Within HSE, neutral zinc on the magnesium site (Zn(Mg)) (next to 1 Au, 3 Mg and 12 Zn) in monoclinic Mg3AuZn8 (space group Cm) (36-atom supercell) is found to have a mean density of states in a window of roughly ±0.4 eV centred on EF of 0.201 states/eV per atom.

Within GGA-PBEsol, orthorhombic KGaS2 (space group Pna21) is found to have a formation enthalpy of -1.01 eV atom⁻¹.

Within r²SCAN+SOC, a neutral Nb-on-W antisite in NbW (space group P4/nmm) (32-atom cell) is found to have a mean density of states in a window of roughly ±0.4 eV centred on EF of 0.714 states/eV per atom.

Within r²SCAN+rVV10, rhombohedral Sc4Cu2ZnAl(11-20) (space group R-3m) (slab thickness = 7.0 Å) is found to have a mean density of states in a window of roughly ±0.2 eV centred on EF of 0.860 states/eV per atom.

Within HSE, a neutral niobium vacancy defect (Va(Nb)) in monoclinic NbV2Ga2 (space group C2/m) (pure-element reservoirs, 30-atom supercell) (remark: doubtful: it includes the strain energy of another functional's geometry) is found to have a ΔEf of 2.38 eV.

trigonal InAlSbAs(11-20) (space group P3m1) (slab thickness = 13.0 Å) was studied in HISS, where its calculated direct band gap equals 1.648 eV.

hexagonal ZrPdAg(11-20) (space group P63/mmc) (slab thickness = 9.4 Å) was studied in GGA-PBEsol, where its workfunction equals 4.14 eV.

Within HSE03, sulfur at the nitrogen position (S(N)) in tetragonal Mn7PdN2 (space group P4/mmm) (substitution level 1/8) (remark: doubtful) is found to have a total spin magnetic moment of the cell of 107.6 μ_B.

Within vdW-DF, hexagonal Ti4SiC2Sb (space group P-6m2) (remark: doubtful: it includes the strain energy of another functional's geometry) is found to have a formation enthalpy of -0.71 eV atom⁻¹.

Within r²SCAN, tetragonal Hf2CoGe2(100) (space group P4/mbm) (slab thickness = 12.4 Å) is found to have a mean density of states in a window of roughly ±0.2 eV centred on EF of 0.376 states/eV per atom.

Within HSE06+D3, a sheet of HfZrS4 (space group C2/m) (2 layers) is found to have a calculated band gap of 1.96 eV.

Palladium at the platinum position (Pd(Pt)) (site 2 of 3) in monoclinic Ti4CoPt3Si4 (space group Pm) (substitution level 1/6) was studied in r²SCAN, where its mean density of states in a window of roughly ±0.4 eV centred on EF equals 0.538 states/eV per atom.

monoclinic AgAl(100) (space group C2/m) (slab thickness = 4.1 Å) was studied in GGA-PBEsol (remark: doubtful), where its mean density of states in a window of roughly ±0.2 eV centred on EF equals 0.475 states/eV per atom.

Within PET-OMAD-S (machine-learned potential), Pb substituting for Ta in C15 TaV2 (space group Fd-3m) (1 in 8) is found to have a substitution energy E_sub of 1.53 eV.

A neutral N vacancy (next to 2 Al and 2 Ga) in In2GaAl2N5 (space group I-4m2) (50-atom cell) was studied in HSE, where its calculated largest energy gap near the Fermi level equals 1.947 eV and its calculated E_LUMO − E_HOMO equals 0.000 eV.

Within GGA-PBEsol, lead at the aluminum position (Pb(Al)) (site 2 of 2) in triclinic Ga4Al3As7 (space group P1) (substitution level 1/6) is found to have a substitution energy E_sub of 1.98 eV.

The (11-20) surface of KLi2LuSb2 (space group P-3m1) (6.9 Å film) was studied in HSE, where its average nearest-neighbor distance equals 2.882 Å, its z_max − z_min of the slab's atomic positions equals 5.433 Å and its shortest interatomic distance equals 2.661 Å.

Within r²SCAN-L, a neutral Ir vacancy (site 1 of 2) in LiIr2AgO6 (space group R3) (40-atom cell) is found to have a mean density of states in a window of roughly ±0.4 eV centred on EF of 0.621 states/eV per atom.

Within mBJ, tetragonal ordered AlP0.75As0.25 (space group I-42m) is found to have a calculated largest energy gap near the Fermi level of 2.220 eV and a calculated E_LUMO − E_HOMO of 2.220 eV.

Within r²SCAN, mercury at the aluminum position (Hg(Al)) (next to 2 Ni and 6 Ru) in rhombohedral Ru6NiAl7 (space group R-3) (substitution level 1/14) (remark: doubtful) is found to have a substitution energy E_sub of 3.38 eV.

Within MACE-MPA-0 (machine-learned potential), tetragonal Hf4MoGe3(100) (space group I4/mcm) (slab thickness = 10.4 Å) is found to have a specific surface energy of 1.80 J m⁻².

The (101) surface of RaZnPF (space group P4/nmm) (7.6 Å film) was studied in HSEsol+SOC, where its CBM depth below vacuum equals 2.71 eV.

Within HSE, the (100) surface of RhPd2Cu5 (space group I4/mmm) (9.5 Å film) is found to have a mean density of states in a window of roughly ±0.2 eV centred on EF of 0.401 states/eV per atom.

Neutral magnesium on the yttrium site (Mg(Y)) in trigonal Mg3Y3IrAgCu (space group P3) (27-atom supercell) was studied in HSE, where its mean density of states in a window of roughly ±0.4 eV centred on EF equals 0.582 states/eV per atom.